Computed values

Crystal & Symmetry & System & Functional & Remark & Result \\
\hline
InNi$_8$Sn$_2$ & Immm & neutral In$_\text{Sn}$, 33-atom supercell & r2SCAN-L & - & density of electronic states g(E) within roughly 0.4 eV on either side of the Fermi level 0.953 states/eV per atom \\
AlAs$_2$Ga$_2$P & C2 & Ge$_\text{Ga}$ (next to 3 As and 1 P), 1-in-12 replacement & optB86b-vdW & doubtful: it includes the strain energy of another functional's geometry & substitution energy E$_{sub}$ 1.32 eV \\
La$_4$Pt$_4$Sr & - & (100)-oriented slab, ~10 Å thick, indexed on the ordered crystal's axes, outermost La replaced by Sc & HSE06 & - & theoretical bandgap energy 0.00 eV \\
Se$_{10}$Sn$_2$Ti$_2$Zr & C2/m & freestanding sheet, 1 layer thick & r2SCAN+D3(BJ) & - & cleaving energy 0.34 J m-2 \\